Calculations on the gas-phase reaction MoOCl4 + SiH(OSiH3)3 → MoH(OSi(OSiH3)3)Cl4 (second reactant: a molecular model of a hydride; surface modeled: silica) with ωB97M-V//ωB97X-D3(BJ) (ωB97X-V for some structures) (remark: not checked against measurements; a species has a lower, rearranged form) yield a reaction enthalpy at 298 K of -46.0 kJ/mol, a Gibbs energy of reaction at 100 °C and 1 bar of 18.7 kJ/mol, a Gibbs energy of reaction at 200 °C and 1 bar of 37.1 kJ/mol, a Gibbs energy of reaction at 300 °C and 1 bar of 55.5 kJ/mol and a Gibbs energy of reaction at 400 °C and 1 bar of 73.9 kJ/mol. With transition-state theory on rev-vdW-DF2//r2SCAN+rVV10, we obtain for the reaction SiH3Cl(g) → SiH2Cl* + H* (dissociative adsorption) at neighbouring atoms of two dimers in one row (bare Si and bare Si) on clean Si(001)-2×1 (2.36 nm² cell) (remark: r2SCAN+rVV10 missed its lab check on barriers; the path was followed in a higher electronic state) a log10 of the rate of crossing the barrier in s⁻¹ (from the gas at 1 Torr, per free site, 400 °C) of 2.5, a log10 of the rate of crossing the barrier in s⁻¹ (from the gas at 1 Torr, per free site, 600 °C) of 2.4, a log10 of the rate of crossing the barrier in s⁻¹ (from the gas at 1 Torr, per free site, 800 °C) of 2.4, a log10 of the rate of crossing the barrier in s⁻¹ (from the gas at 1 Torr, per free site, 1000 °C) of 2.5, a log10 of the rate constant of crossing the barrier in s⁻¹ (from the adsorbed state, 400 °C) of 10.5 and a log10 of the rate constant of crossing the barrier in s⁻¹ (from the adsorbed state, 600 °C) of 10.9. Calculations on the gas-phase reaction BiH2Cl → BiH + HCl with transition-state theory on r2SCAN-D4//ωB97M-V (remark: not checked against measurements; the products need a change of spin) yield a log10 of the high-pressure rate constant in s⁻¹ (200 °C) of -1.6, a log10 of the high-pressure rate constant in s⁻¹ (300 °C) of 1.1 and a log10 of the high-pressure rate constant in s⁻¹ (400 °C) of 3.0. Calculations on gaseous ReO2F (name: fluorodioxorhenium) with ωB97M-V//ωB97X-D3(BJ) yield a change in the cation's energy on relaxing from the neutral's geometry of -0.14 eV and a change in the anion's energy on relaxing from the neutral's geometry of -0.32 eV. Calculations on Li2La2Si3 (Cmcm) (r²SCAN geometry, a < c < b setting) with r2SCAN + Boltzmann transport with a constant relaxation time (remark: this method missed its lab check on Hall coefficients for a constant mean free path; the mean Hall coefficient's sign depends on the scattering that is assumed; so anisotropic that a polycrystal's value can lie far from the mean) yield an ordinary weak-field Hall coefficient at 295 K (negative if electron-like) (field along a) of -22.8 ×10⁻¹⁰ m³/C, an ordinary weak-field Hall coefficient at 295 K (negative if electron-like) (field along b) of 32.6 ×10⁻¹⁰ m³/C, an ordinary weak-field Hall coefficient at 295 K (negative if electron-like) (field along c) of 30.9 ×10⁻¹⁰ m³/C and an ordinary weak-field Hall coefficient at 295 K (negative if electron-like) (averaged over directions) of 13.6 ×10⁻¹⁰ m³/C. With RPBE on r2SCAN+rVV10 geometries, we obtain for one Mo atom on free-standing monolayer 1H-MoSe2 with one Mo vacancy (remark: the same calculation in r2SCAN+rVV10 missed its lab check) a binding energy (at its deepest site, against the free atom, positive if bound) of 11.39 eV, an energy relative to the free atom (at the transition state for passing through) of -3.78 eV, an energy relative to an adatom on the pristine sheet (at its deepest site) of -10.92 eV and an energy relative to an adatom on the pristine sheet (at the transition state for passing through) of -3.31 eV. Calculations on a C atom (bonded to 2 H, C and Ga; C-C 1.53 Å, C-Ga 1.98 Å) of intact adsorbed GaEt3 on bare, unpassivated (-111) surface of the monoclinic polymorph of HfO2 (adsorbed at an areal density of 0.76/nm²) with r2SCAN on r2SCAN+rVV10 geometries yield a Bader charge of C (ground state) of -0.32 e, a Bader charge of C (with the core hole, counting its charge) of -1.14 e and an adsorbate's gain of Bader electrons with the core hole (which overstates the charge transfer) of 0.12. Calculations on an O vacancy with added F near the interface of amorphous SiO2 on amorphous InGaZnO4 (model 2) (6.6 Å into the amorphous InGaZnO4 from interface 1) with HISS (remark: one site in one model; not checked against measurements) yield a binding energy (positive if bound) relative to a free F atom (charge +1 before and after) of 6.27 eV and a binding energy (positive if bound) relative to a free F atom (Fermi level at the CBM of amorphous InGaZnO4) of 5.18 eV. Calculations on Pd single atom + V_Se(top) in free-standing InSe monolayer with HSE06+rVV10 on r2SCAN+rVV10 geometries (remark: the same calculation in r2SCAN+rVV10 missed its lab check) yield a binding energy (at its deepest site, against the free atom, positive if bound) of 4.79 eV and an energy relative to the free atom (at the transition state for passing through) of -2.54 eV. Calculations on the reaction C2H5O* + H2 → EtOH + H* at a full inhibitor layer of ethanol (bound by EtOH → C2H5O* + ½ H2; 5.7 per nm²) on bare Ru(0001) slab (at a gas pressure of 10 Pa, in a 1.57 nm² simulation cell) with transition-state theory on r2SCAN+rVV10 (remark: this method missed its lab check on layers' densities and losses) yield a Arrhenius activation energy of desorption of the gaseous product (250 °C) of 0.74 eV, a log10 of the prefactor of desorption of the gaseous product in s⁻¹ (250 °C) of 17.5 and a log10 of the rate constant of desorption of the gaseous product in s⁻¹ (250 °C) of 10.4. With DFT-PBEsol, we obtain for P solute at the Σ5(210)[001] STGB in bcc Mo (areal solute density 1/0.89 nm⁻²) (remark: the same calculation in r2SCAN missed its lab check) a segregation energy from a substitutional site in bulk Mo (negative if bound) (most stable site) of -2.29 eV. With DFT (r2SCAN), we obtain for titanium disilicide (Fddd) (C54-type structure, setting with b < a < c, sheared along [0-11] on the (011) plane, remaining stresses relaxed to zero) a strain normal to the plane (at 1.4% shear strain) of 0.0 %, a strain normal to the plane (at 3.5% shear strain) of 0.1 %, a strain normal to the plane (at 7% shear strain) of 0.5 %, a strain normal to the plane (at 10.5% shear strain) of 1.0 %, a strain normal to the plane (at 14% shear strain) of 1.6 % and a strain normal to the plane (at 17.5% shear strain) of 2.4 %.